{"formula": "GaAs (gallium(III) arsenide)", "sg": "Fm-3m", "case": "in the InAs lattice", "xc": "GGA-PBEsol", "avg. NN distance rNN [Å]": 2.825, "average nearest-neighbor distance at the 6-coordinate Ga site [Å]": 2.825}
{"formula": "TaVP2", "sg": "C2", "case": "+1% biaxial strain in the (001) plane, other dimensions held", "xc": "r²SCAN", "avg. NN distance rNN [Å]": 2.436, "shortest center-to-vertex distance in the Ta coordination polyhedron [Å]": 2.489, "maximum first-shell bond length around tantalum [Å]": 2.551}
{"formula": "PtPd", "sg": "P4/mmm", "case": "on the lattice of FePd", "xc": "GGA-PBEsol", "avg. NN distance rNN [Å]": 2.650, "average nearest-neighbor distance at the 12-coordinate Pt site [Å]": 2.657}
{"formula": "cubic barium titanium oxide", "case": "uniaxial strain ∥ [110]: -2.4%, transverse dimensions constant", "xc": "GGA-PBE", "avg. NN distance rNN [Å]": 2.152, "shortest center-to-vertex distance in the O coordination polyhedron [Å]": 1.989, "maximum first-shell bond length around oxygen [Å]": 2.013}
{"formula": "ordered Ta0.5Nb0.5C", "sg": "P-6m2", "case": "ε_biax = +1.6% in the (0001) plane, all other strains zero", "xc": "LDA", "avg. NN distance rNN [Å]": 2.148, "shortest center-to-vertex distance in the C coordination polyhedron [Å]": 2.148, "maximum first-shell bond length around carbon [Å]": 2.183}
{"formula": "TaNbMo2", "sg": "Pmmm", "case": "+4.5% shear strain between [010] and [001]", "xc": "GGA-PBEsol", "avg. NN distance rNN [Å]": 2.743, "shortest center-to-vertex distance in the Nb coordination polyhedron [Å]": 2.743, "maximum first-shell bond length around niobium [Å]": 2.792}
{"formula": "Tl6SeO6", "sg": "R-3", "case": "in the Tl6TeO6 lattice", "xc": "GGA-PBE", "avg. NN distance rNN [Å]": 2.113, "average nearest-neighbor distance at the 6-coordinate Se site [Å]": 1.870}
{"formula": "Ir3Pb2Se2", "sg": "R-3m", "xc": "r²SCAN", "remark": "doubtful", "avg. NN distance rNN [Å]": 2.586, "cell length c [Å]": 14.81}
{"formula": "Pb2SbNbO6", "sg": "Amm2", "case": "ε_biax = +2.4% in the (001) plane, all other strains zero", "xc": "GGA-PBEsol", "avg. NN distance rNN [Å]": 2.073, "shortest center-to-vertex distance in the Nb coordination polyhedron [Å]": 1.838, "maximum first-shell bond length around niobium [Å]": 1.953}
{"formula": "TiZn2", "sg": "P63/mmc", "lab value": "a = 5.064, c = 8.21 Å (MgZn2 type (C14), X-ray diffraction)", "xc": "GGA-PBE", "avg. NN distance rNN [Å]": 2.635, "a-axis length [Å]": 5.081, "cell length c [Å]": 8.162, "average nearest-neighbor distance at the 6-coordinate Zn site [Å]": 2.540}
{"formula": "ordered MoS0.5Se1.5", "sg": "P3m1", "case": "sheared by +1.5% between the [1-100] and [11-20] axes", "xc": "PBE+D3(BJ)", "avg. NN distance rNN [Å]": 2.479, "shortest center-to-vertex distance in the S coordination polyhedron [Å]": 2.406, "maximum first-shell bond length around sulfur [Å]": 2.417}
{"formula": "RbGeBrI2", "sg": "Cm", "case": "uniaxial strain ∥ [001]: +3.6%, transverse dimensions constant", "xc": "GGA-PBEsol", "avg. NN distance rNN [Å]": 2.868, "shortest center-to-vertex distance in the Rb coordination polyhedron [Å]": 3.705, "maximum first-shell bond length around rubidium [Å]": 4.182}
{"formula": "FeSbO4 (iron(III) antimonate)", "sg": "Cmmm", "case": "uniaxial strain ∥ [010]: +2.4%, transverse dimensions constant", "xc": "r²SCAN", "avg. NN distance rNN [Å]": 1.989, "shortest center-to-vertex distance in the Sb coordination polyhedron [Å]": 1.968, "maximum first-shell bond length around antimony [Å]": 2.020}
{"formula": "ScBP2", "sg": "P3m1", "case": "in the AlBP2 lattice", "xc": "PBE+D3(BJ)", "avg. NN distance rNN [Å]": 2.248, "Sc-site bond distance averaged over the first neighbor shell [Å]": 2.603}
{"formula": "B3 aluminum arsenide", "case": "ε_biax = +1% in the (001) plane, all other strains zero", "xc": "GGA-PBE", "avg. NN distance rNN [Å]": 2.499, "shortest center-to-vertex distance in the As coordination polyhedron [Å]": 2.499, "maximum first-shell bond length around arsenic [Å]": 2.499}
{"formula": "Y2Te3 (yttrium sesquitelluride)", "case": "freestanding sheet", "xc": "GGA-PBE", "avg. NN distance rNN [Å]": 3.035, "distance between the outermost atomic planes [Å]": 7.173, "a-axis length [Å]": 4.391, "Te-site bond distance averaged over the first neighbor shell [Å]": 3.110}
{"formula": "NbWS2Se2", "case": "sheet, +1% uniaxial strain along a shortest lattice vector, other dimensions held", "xc": "GGA-PBEsol", "avg. NN distance rNN [Å]": 2.454, "distance between the outermost atomic planes [Å]": 3.235, "shortest center-to-vertex distance in the W coordination polyhedron [Å]": 2.394, "maximum first-shell bond length around tungsten [Å]": 2.547}
{"formula": "VTaO4", "sg": "Cmc21", "case": "in the ScTaO4 lattice", "xc": "GGA-PBEsol", "avg. NN distance rNN [Å]": 1.896, "average nearest-neighbor distance at the 7-coordinate V site [Å]": 2.279}
{"formula": "ordered TiSe0.5S0.5", "sg": "Imm2", "case": "ε_biax = +1.5% in the (100) plane, all other strains zero", "xc": "GGA-PBE", "avg. NN distance rNN [Å]": 2.551, "shortest center-to-vertex distance in the Ti coordination polyhedron [Å]": 2.544, "maximum first-shell bond length around titanium [Å]": 2.600}
{"formula": "SnSi3C2Ge2", "sg": "Pmm2", "case": "+3% biaxial strain in the (001) plane, other dimensions held", "xc": "r²SCAN", "avg. NN distance rNN [Å]": 2.116, "shortest center-to-vertex distance in the Ge coordination polyhedron [Å]": 2.417, "maximum first-shell bond length around germanium [Å]": 2.464}
{"formula": "Pb2TiRuO6", "sg": "Pmm2", "case": "in the Ba2TiRuO6 lattice", "xc": "GGA-PBEsol", "avg. NN distance rNN [Å]": 2.058, "average nearest-neighbor distance at the 12-coordinate Pb site [Å]": 2.826}
{"formula": "NbAs2 (niobium diarsenide)", "sg": "I4/mmm", "case": "in the NbSi2 lattice", "xc": "GGA-PBE", "avg. NN distance rNN [Å]": 2.689, "average nearest-neighbor distance at the 10-coordinate As site [Å]": 2.712}
{"formula": "Li4Fe3CoO8", "sg": "R-3m", "xc": "GGA-PBEsol", "remark": "doubtful", "avg. NN distance rNN [Å]": 1.998}
{"formula": "NaTa2S4", "case": "freestanding sheet", "xc": "GGA-PBEsol", "avg. NN distance rNN [Å]": 2.509, "distance between the outermost atomic planes [Å]": 10.17, "a-axis length [Å]": 3.344, "average nearest-neighbor distance at the 6-coordinate Na site [Å]": 2.787}